DFT results

Formula  Symmetry  System  Functional  Remark  Result
RbAgI₂ (rubidium silver iodide)  I4̄m2  (100) surface, slab thickness = 6.7 Å  SevenNet-0 (machine-learned potential)  doubtful: the cell's symmetry or starting geometry may have kept it from a lower structure  surface energy 0.18 J/m2
CsPbInCl6  P312  Sn substituting for In, 16.7% Sn  DFT-PBEsol  -  net spin moment of the cell 1 μB; largest spin moment on one atom 0.283 μB
In2PAs  Cm  (010) surface, 4.2 Å film  DFT-HSE06  -  ionization potential 5.65 eV
ZrCoCu2  I4/mmm  -  DFT-r2SCAN  -  formation energy -0.09 eV/atom
FePO₄  P1̄  Liᵢ[0] defect, simulation box of 36 atoms  DFT-PBEsol  -  computed widest gap near the Fermi level 1.108 eV; computed gap between filled and empty levels 0.000 eV
HfNbCN  P3m1  -  DFT-PBEsol  -  density of states within about 0.4 eV of the Fermi level 0.332 states/eV per atom
Li₃ClI₂  Imm2  Se_I defect, 1 of 10 replaced  DFT-r2SCAN  -  substitution energy 2.11 eV
NbW2S5Te  -  neutral W vacancy (next to 4 S and 2 Te) in a sheet, 27-atom cell  DFT-PBEsol  -  density of states within about 0.4 eV of the Fermi level 0.423 states/eV per atom
intermetallic Zr₈Au (100)  I4/mmm  slab thickness = 4.8 Å  HISS  -  computed band gap 0.00 eV
intermetallic BaSr₂Zn  C2/m  -  DFT-HSE06  -  density of states within about 0.4 eV of the Fermi level 0.873 states/eV per atom
Au4InGa2  R-3m  -  r2SCAN+SOC  -  density of states within about 0.2 eV of the Fermi level 0.375 states/eV per atom
intermetallic ScMnFe₄  F4̄3m  -  DFT (LDA)  -  density of states within about 0.4 eV of the Fermi level 1.287 states/eV per atom; spin polarisation near the Fermi level 24.46 %; largest spin moment on one atom 2.818 μB
VTaNbC₃ (vanadium tantalum niobium carbide)  I4mm  (110) surface, slab thickness = 8.7 Å  DFT-r2SCAN  -  computed band gap 0.00 eV
NaZnCdInS₄  Cm  -  DFT-PBEsol  -  density 3.874 g/cm³; mean distance to the nearest neighbour 2.413 Å; lattice constant a 14.63 Å; lattice constant b 4.032 Å; lattice constant c 7.064 Å; β of the conventional cell 114.1 °
Ge₂N₂O  Cm  Rh_Ge defect, 1 of 12 replaced  r2SCAN-L  -  net spin moment of the cell 0.999 μB; largest spin moment on one atom 0.529 μB
Ta2Pt9Al  P4/mmm  neutral Pt vacancy (site 2 of 4), 24-atom cell  WC  -  density of states within about 0.4 eV of the Fermi level 0.538 states/eV per atom
Ga₂BiSbO₈  Cmmm  V_Ga[0] defect, simulation box of 48 atoms  DFT-r2SCAN  -  mean outward shift of the defect site's first shell of neighbours 0.093 Å; largest shift of a host atom 0.186 Å
Hf2RuZn  P4/mmm  -  rMS-RPBEl  -  computed band gap 0.00 eV
intermetallic SrAuIn (100)  Pnma  slab thickness = 3.8 Å  HSE12s  -  work function 3.34 eV
YNbSi (yttrium niobium silicide)  I4/mmm  (100) surface, slab thickness = 7.9 Å  HISS  doubtful: it includes the strain energy of another functional's geometry  surface energy 2.00 J/m2
Sr7CaSb2As2  Imma  far pair  r2SCAN+SOC  -  density of states within about 0.4 eV of the Fermi level 0.453 states/eV per atom
Y₃AsS₂  Immm  -  DFT-HSE06  -  density of states within about 0.2 eV of the Fermi level 0.324 states/eV per atom
Sn₂SiGeO₆  C2/m  -  rev-vdW-DF2  -  highest zone-centre vibration of the computed cell 694.0 cm⁻¹
intermetallic Ti₂MoPd  P4/mmm  W_Mo defect, 1 of 8 replaced  DFT-r2SCAN  -  lattice constant a 3.166 Å; lattice constant c 6.242 Å; mean distance from the doped site to its 8 nearest neighbours 2.695 Å; change in volume per atom 0.079 %
TaW6  R-3  (10-10) surface, 6.8 Å film  DFT-PBEsol  -  surface energy 3.79 J/m2
ZnC  P63/mmc  Ga substituting for Zn, 25% Ga  rev-vdW-DF2  -  density of states within about 0.4 eV of the Fermi level 0.157 states/eV per atom
BaIn₂As₂ (barium indium arsenide)  P2/m  Se_As defect (site 2 of 4), 1 of 16 replaced  DFT-PBEsol  doubtful  substitution energy -0.36 eV
intermetallic HfRuFeGa  F4̄3m  Fe_Ru[0] defect, 32-atom host supercell, chemical potentials taken from the elemental phases  DFT-r2SCAN  doubtful  formation energy 0.75 eV
In₃Te₄ (indium telluride)  P4̄3m  Bi_In defect, 1 of 12 replaced  DFT-r2SCAN  -  substitution energy 0.86 eV
FrNa₂SbS₄  I4̄2m  V_Na[0] defect, simulation box of 32 atoms  DFT-r2SCAN  -  net spin moment of the cell 1 μB; largest spin moment on one atom 0.089 μB
BaSrZn₄AlSn₃  I2₁2₁2₁  -  r2SCAN+SOC  -  computed band gap 0.00 eV
BeHg₂Te₃ (beryllium mercury telluride)  P3m1  V_Hg[0] defect (site 1 of 4), simulation box of 36 atoms  DFT-r2SCAN  doubtful: the moment doesn't fit the electron count, so bands are partly filled on this k-mesh  net spin moment of the cell 0.513 μB; largest spin moment on one atom 0.048 μB